Simulation summary

With PBEsol, we obtain for rhombohedral SrPbSTe in R3m, no. 160 a static dielectric constant of 26.0.

Calculations on Hg4Se3Te in R3m (+2% biaxial strain in the (0001) plane) with r2SCAN yield an energy relative to the unstrained cell of 5.899 meV/atom and a mean in-plane stress, positive in tension of 1.506 GPa.